Zr5Zn (space group P-62m) was studied in HISS, where its average volume per atom equals 22.2 Å^3/atom. Within HISS+SOC, cubic AgSnSb (space group F-43m, cubic) is found to have an average volume per atom of 26.2 Å^3/atom. Within GGA-PBEsol, rhombohedral BaCu2Al (space group R-3m, rhombohedral) (+0.75% uniaxial strain along [0001]) is found to have an average volume per atom of 22.4 Å^3/atom. tetragonal BaSrNi2Si2 (space group P4mm, tetragonal) was studied in rev-vdW-DF2, where its average volume per atom equals 24.4 Å^3/atom. TaSi (space group Pnma) was studied in r²SCAN-L, where its average volume per atom equals 15.2 Å^3/atom. Within EAM (force field), hexagonal TaAl (space group P63/mmc, hexagonal) (remark: doubtful: it relaxed to a cell whose proportions differ from the given one's by over 8%) is found to have an average volume per atom of 17.6 Å^3/atom. hexagonal Ni3In2Sb (space group P6/mmm, hexagonal) was studied in r²SCAN, where its average volume per atom equals 17.0 Å^3/atom. Within GGA-PBEsol, cubic HfPdNiGa (space group F-43m, cubic) is found to have an average volume per atom of 14.8 Å^3/atom. monoclinic Ta2CuAgAl2 (space group C2/m, monoclinic) was studied in HSEsol, where its average volume per atom equals 15.0 Å^3/atom. rhombohedral Bi2AsS (space group R-3m, rhombohedral) was studied in LDA, where its average volume per atom equals 24.9 Å^3/atom. Within PET-MAD-S 1.6 (machine-learned potential), Nb4AsP3 (space group Pmm2) is found to have an average volume per atom of 16.4 Å^3/atom. rhombohedral TlAsF6 (space group R-3, rhombohedral) (+1.5% biaxial strain in the (11-20) plane) was studied in BEEF-vdW, where its average volume per atom equals 17.6 Å^3/atom.